Simulation summary

ferroelectric orthorhombic HfO2, complex formed by an aluminum-on-hafnium substitution and interstitial hydrogen, charge +1, spin 1/2, about C1 symmetry, nucleus: O with 3 Hf at 2.08 to 2.20 Å and 1 O at 2.29 Å, 2.29 Å from the atom with the most spin; r²SCAN on HSE06 geometries (remark: a lower, rearranged state exists; the electron may be partly the host's own); CQ(¹⁷O): -4.24 MHz; site spin magnetisation (Voronoi-cell integration): 0.329 electrons
gas-phase formation of WO2(CH3O)2 and HCl from WO2(CH3O)Cl and CH3OH by protonolysis; r²SCAN-D4//ωB97X-D3(BJ) (remark: the same calculation in ωB97M-V missed its lab check on transition metals' reaction enthalpies); ΔHr(T = 298 K): 10.4 kJ mol⁻¹
product complex of the gas-phase silylation Co(EtCp)2 + SiH4 → Co(EtCp)(SiH3) + EtCpH, doublet; EtCpH: 1-ethylcyclopentadiene; PW6B95-D3(BJ)//ωB97X-D3(BJ) (remark: not checked against measurements); enthalpy relative to the separated reactants at 298 K: 60.6 kJ mol⁻¹
monoclinic Ga2O3, complex formed by a beryllium-on-gallium substitution and a sulfur-on-oxygen substitution, charge 0, spin 1/2, on the Ga site with 4 O at a mean 1.84 Å and the O site with 3 Ga at a mean 1.91 Å, about Cs symmetry, nucleus: Ga with 4 O at 1.83 to 1.87 Å, 3.25 Å from the atom with the most spin, mean of 2 alike; HSE06 (remark: this charge is never the stable one); e²qQ/h for ⁶⁹Ga: 15.9 MHz; asymmetry parameter of the electric-field-gradient (EFG) tensor: 0.26; site spin magnetisation (Voronoi-cell integration): 0.001 electrons; net s-electron spin within the atom's projector augmented-wave sphere: -0.001 electrons; site-projected net spin of p character (PAW sphere): -0.002 electrons
gaseous Ta((CH3)3CN)(N(CH3)2)2I; ωB97X-D3(BJ); total dipole moment: 3.26 D
decomposition of surface-bound CH3NC(CH3)NC to surface-bound CH2NC(CH3)NC and hydrogen adatom on Co(0001); rev-vdW-DF2 (remark: this method missed its lab check); transition-state energy relative to the adsorbed reactant: 0.74 eV
(10-10) face of α-quartz SiO2 carrying 7.6 vicinal silanol groups per nm², etch step (*O)3SiF + HF(g) + HF(g) → (*O)2SiF2 + *OH + HF(g) (HF breaking the Si-O back bond, with a second HF as the proton's relay), cell area 1.31 nm²; HSE06-D3(BJ)//r²SCAN+rVV10 (remark: r2SCAN+rVV10 missed its lab check on barriers; a lower path may exist; the reference surface relaxed to a lower form); activation energy from the adsorbed state: 2.39 eV; saddle-point energy relative to the separated-reactant asymptote: 1.16 eV; energy barrier for the back reaction from the adsorbed product complex: 1.20 eV
clean Ta(110) surface, surface Ta atom (bonded to 10 Ta, and to S of the adsorbate; level with the adsorbate-free surface's top heavy atom; one of 3 alike) beside reacted H2S (split into S (on Ta) and 2 × H (on Ta)), adsorbed at a surface density of 0.81 × 10¹⁴ per cm²; RPBE ΔSCF on r²SCAN+rVV10 geometries (remark: other products may be lower); Ta 4f7/2 BE (vs. EF, one-point calibration to experiment): 21.93 eV; Ta 4f7/2 core-level shift with respect to the substrate line: 0.36 eV